DFT results

Within r²SCAN, orthorhombic IrNiCo (Cmcm, no. 63) is found to have a saturation magnetic polarisation Js of 1.10 T and a spin polarization at EF of -48 %.
Within r²SCAN, tetragonal Sn2ScLa2 (P4/mbm, no. 127) is found to have a saturation magnetic polarisation Js of 0.044 T and a spin polarization at EF of -5 %.
Within r²SCAN, tetragonal CrPtGeO6 (P42nm, no. 102) is found to have a saturation magnetic polarisation Js of 0.26 T.
Within r²SCAN, monoclinic cerium disulfide (P21/c, no. 14) is found to have a saturation magnetic polarisation Js of 0.17 T and a spin polarization at EF of 97 %.
Within r²SCAN, rhombohedral Fe9W2Ta (R-3m, no. 166) is found to have a saturation magnetic polarisation Js of 1.56 T and a spin polarization at EF of 5 %.
cubic PtMgBa2O6 (Fm-3m, no. 225) was studied in r²SCAN, where its saturation magnetic polarisation Js equals 0.18 T and its spin polarization at EF equals -100 %.
tetragonal GaFeIr2 (I4/mmm, no. 139) was studied in r²SCAN, where its saturation magnetic polarisation Js equals 0.98 T and its spin polarization at EF equals -45 %.
orthorhombic AlFe14Ti (Cmmm, no. 65) was studied in r²SCAN, where its saturation magnetic polarisation Js equals 2.05 T and its spin polarization at EF equals -28 %.